crystal & space group & system & functional & remark & result \\
\hline
Fe_2 cluster on α-cristobalite SiO2(101) with 4.9 single silanols per nm² & - & lowest form found, unreacted with the surface & rev-vdW-DF2 & the same calculation in r2SCAN+rVV10 missed its lab check; rests on an intact structure that is metastable against reacting with the surface & binding energy per atom against isolated adatoms (positive if bound) 1.09 eV; energy to detach one atom as an isolated adatom 2.19 eV; energy per atom relative to the bulk metal 3.28 eV; binding energy per atom against free atoms (positive if bound) 1.75 eV \\
adsorbate-free Co(0001) & - & reaction SiH2Cl* → SiH2* + Cl* (further dissociation; following SiH2Cl2 → SiH2Cl* + Cl*; the grafted Si is bonded to three Co of the surface), 0.84 nm² cell & RPBE//r2SCAN+rVV10 & not checked against measurements & reaction energy 0.09 eV \\
CHOH adsorbed on the (10-15) surface of ruthenium precovered with 2.2 tmm per nm² & - & 1.35 nm² cell, tmm: trimethylenemethane & rev-vdW-DF2 & the layer rearranges into a lower form than its reference; the layer has a lower arrangement that the search missed; the search may have missed a lower arrangement of the layer & net Bader charge on the adsorbate -0.32 e; work function change on adsorption 0.10 eV; highest harmonic wavenumber of the adsorbate 3287 cm-1 \\
the reaction H2* → 2 H* on Rh(111) precovered with 11.9 F per nm² & - & 1.01 nm² cell & RPBE//rev-vdW-DF2 & not checked against measurements & reaction energy (each species adsorbed separately) 0.81 eV \\
gas-phase silylation reaction Ti(CH3)Cl3 + SiHCl3 → Ti(SiCl3)(CH3)Cl2 + HCl & - & - & ωB97X-D3(BJ) & - & activation entropy at 298 K and 1 bar (from separated reactants, singlet path) -172.6 J/(mol K); zero-point contribution to the activation enthalpy (from separated reactants, singlet path) -3.5 kJ/mol \\
amorphous In-Zn oxide (In:Zn = 1:2) & - & O atom (bonded to 2 In and 2 Zn at 2.00 to 2.22 Å) (the lower in coupling of 2 such), defect-free, quenched sample 7 & HSE06 on r2SCAN geometries & such values missed their lab check; a learned potential made the glass & quadrupole coupling C_Q of ¹⁷O -2.94 MHz \\
cubic boron monoarsenide & F-43m & nearest-neighbor Si_As–H_i pair, in its lowest form at each charge & DD-r2SCAN & the pair may not be bound; not checked against measurements & transition level above valence band (0/-2) 1.80 eV; pressure coefficient of the transition level's height above the valence band (0/-2) 1 meV/GPa; pressure coefficient of the transition level's depth below the conduction band (0/-2) -8 meV/GPa \\
amorphous In-Ga-Zn oxide (In:Ga:Zn = 1:3:6) & - & Zn atom (with a share of the trapped electrons; neighbours O at 1.97, 2.08 and 2.12 Å; nearest metal In at 2.59 Å; 4.32 Å from the defect) at interstitial H (charge -1; as a hydroxyl; nearest metals Zn at 2.4 Å, Zn at 2.4 Å, Ga at 2.6 Å, In at 2.7 Å and Ga at 3.0 Å) & r2SCAN ΔSCF & not checked against measurements; a learned potential made the glass; metals trap two of the electrons, and in HSE06 such forms are almost never as stable as charge +1; includes a lasting rearrangement of the glass; without the cell's charged background, about 0.2 eV higher per unit of positive charge & core-level Zn 2p binding-energy shift (relative to its element's mean in the defect-free film) -0.12 eV \\
gaseous SnMe3(OiPr) & - & name: isopropoxotrimethyltin & G0W0@ωB97X-D3(BJ)//ωB97X-D3(BJ) & not checked against measurements & binding energy of occupied level 2 (counted from the highest, with levels of like energy grouped) 9.9 eV; binding energy of occupied level 3 (counted from the highest, with levels of like energy grouped) 10.5 eV; binding energy of occupied level 4 (counted from the highest, with levels of like energy grouped) 12.5 eV; binding energy of occupied level 5 (counted from the highest, with levels of like energy grouped) 12.7 eV; binding energy of occupied level 6 (counted from the highest, with levels of like energy grouped) 13.6 eV; binding energy of occupied level 7 (counted from the highest, with levels of like energy grouped) 14.0 eV \\
diffusion of the Mo self-interstitial along the coincidence interface of tetragonal MoSi2(110) with Ta-terminated WC-type TaN(0001) & - & matched at 4:9 surface cells, rotated by 0.1°, TaN strained by 2.8% and 2.5% & r2SCAN & this method missed its lab check; an idealized interface; may depend on the cell's width; the defect's lowest form includes an antisite, and might come apart & segregation energy from the same defect in bulk MoSi2 (negative if bound) -3.56 eV \\
Mg/W co-substituted GaN in the layered hexagonal phase, kept flat, with cation-site fractions of 37.5% and 12.5%, respectively & - & stress-free, one quasi-random Ga24Mg18W6N48 cell & r2SCAN & not checked against measurements; an electronic state is unsure & lattice constant a 3.448 Å; lattice constant c 4.529 Å \\
amorphous SnO2 & - & reaction Sn-O + H2O → Sn-OH + H-O of one molecule with one Sn-O bond, at one 1.97 Å bond picked for a low product, with the attacked Sn bonded to 5 O, and the leaving O to 2 Sn at an angle of 142° to the bond & r2SCAN on r2SCAN+rVV10 geometries & barely checked against measurements; a learned potential made the glass; other bonds change too; probably about 0.2 eV too low, to judge by coupled cluster on molecules; the search is unsure in glasses with a metal; the attacked bond doesn't fully break & transition-state energy (relative to the free gas and the empty glass) -0.13 eV; activation barrier (from the molecule's lowest state beside the bond) 0.41 eV \\
Hf0.5Zr0.5O2 (polar orthorhombic Pca2₁) doped with Ba on 6.25% of the cation sublattice and charge-balanced by vacancies on 3.12% of O sites & - & (001) film at +2% biaxial strain, one quasi-random Hf15Zr15Ba2O62 cell, uniform polarization reversal with oxygen crossing the cation planes, through Pbcm & r2SCAN+rVV10 & this method missed its lab check; real films switch at far lower fields & intrinsic coercive field from the path's steepest slope (forward) 16.1 MV/cm; intrinsic coercive field from the path's steepest slope (backward) 16.2 MV/cm \\
gaseous Si(SH)4 & - & name: tetrakis(sulfanyl)silane & binary-encounter-Bethe (BEB) theory on G0W0 levels//ωB97X-D3(BJ) & this method missed its lab check & peak total electron-impact ionization cross section 20.0 Å² \\
h-boron nitride & - & Si_B center, at the measured lattice, charge 0, spin 1/2, about C3v symmetry, nucleus: Si with 3 N at 1.69 Å, part of the defect and with the most spin & PBEsol on HSE06 geometries & the isotropic part lacks core polarization & isotropic ²⁹Si hyperfine coupling a -757 MHz; axial ²⁹Si hyperfine coupling b (A∥ = a + 2b) -57.2 MHz \\
SiO2 on the {0001} faces of 4H-SiC & - & C atom (bonded to 4 Si at 1.83 to 2.18 Å; 3.1 Å from the defect's centre; 1.3 Å into the 4H-SiC from the interface at the Si face (0001) of 4H-SiC) at a C vacancy (charge -2; 3.8 Å into the 4H-SiC from the interface at the Si face (0001) of 4H-SiC) in a stack & HSE06 ΔSCF & atoms' shifts narrowly missed their lab check; one small model of the interface & core-level C 1s binding-energy shift (relative to the same atom without the defect) -1.50 eV \\
amorphous Ga2O3 & - & Ga atom (bonded to 4 O; 3.02 Å from the defect) at an O vacancy (charge +2; the missing O was bonded to 3 Ga; nearest metals Ga at 2.1 Å, Ga at 2.2 Å, Ga at 3.0 Å, Ga at 3.1 Å and Ga at 3.3 Å) & r2SCAN & not checked against measurements; a learned potential made the glass; without the cell's charged background, about 0.2 eV higher per unit of positive charge; with the core hole its sign may differ & initial-state Ga 1s binding-energy shift (relative to its element's mean in the defect-free film) 0.41 eV; initial-state Ga 1s binding-energy shift (relative to the same atom without the defect) 0.21 eV \\
third transition state in the aqueous cleavage of the Si-H bond of SiH(OH)2-H by F⁻ & - & 3 further explicit waters, etchant at 1 mol/L, associative path; at this point: H transfer & ωB97M-V/SMD//B3LYP-D4 & - & intrinsic atomic orbital charge on the central Si 1.69 e; intrinsic atomic orbital charge on the leaving H -0.46 e \\
germanium & - & nearest-neighbor C_Ge–S_Ge pair, net spin 1 μB at charge +1 and 0 μB at charge 0 & DD-r2SCAN & from an extrapolated curve; such barriers missed their lab check, and real ones can be far lower & classical capture barrier from the configuration-coordinate curves (hole capture at charge 0) 0.07 eV \\
bare CoSi2(111), ending in a Si-Co-Si trilayer & - & ordered monolayer of the amine C6H7N (R-NH2 → RNH2*, R = phenyl), 4.1 molecules per nm², 2 per cell & BEEF-vdW on rev-vdW-DF2 geometries & not checked against measurements; not every molecule is bonded to the surface & reaction energy per molecule (from the uncoated surface and the gas, negative if favourable) -0.59 eV \\
Al(CH3CH(CH2)CH3)2(EtCp) adsorbed on Al-terminated Ni2Al3(10-11) & - & - & detailed balance with unit sticking on rev-vdW-DF2 & this method missed its lab check on binding energies; an adsorbate's ring lies on the surface, and has nearly left its metal & log10 of the desorption rate constant in s⁻¹ (200 °C) -3.1; log10 of the desorption rate constant in s⁻¹ (300 °C) 0.9; log10 of the desorption rate constant in s⁻¹ (400 °C) 3.7 \\
single Mn adatom at an A step (with a square microfacet) of Cu(111) & - & - & PBEsol & the same calculation in r2SCAN+rVV10 missed its lab check on barriers & hopping barrier on the upper terrace 0.034 eV; hopping barrier along the step's foot 0.279 eV; barrier for descending the step by a hop, from its upper edge 0.607 eV; Ehrlich-Schwoebel barrier by a hop (descent saddle less terrace saddle) 0.598 eV; barrier for descending the step by exchange, from its upper edge 0.372 eV; Ehrlich-Schwoebel barrier by exchange (descent saddle less terrace saddle) 0.363 eV \\
Ti adsorbed on free-standing single-layer TiS3 & - & - & rev-vdW-DF2 & depends on the cell's size; a carrier spreads over the cell; the same atoms are lower as another defect; such values missed their lab check & transition level above valence band (+1/0) -0.01 eV; transition level below conduction band (+1/0) 0.31 eV; transition level relative to the vacuum level (+1/0) -5.59 eV \\
rhombohedral (R3m) InGaZnO4 in which 4% of the Zn is replaced by Ge ([Ge] = 4.9×10²⁰ cm⁻³) & - & crystal with Ga and Zn in separate layers, periodic array of neutral dopants, at the undoped r2SCAN lattice, no spin-orbit coupling & TASK on r2SCAN geometries & not checked against measurements & Fermi level above the conduction band edge (undoped host with as many electrons in jellium) 1.061 eV \\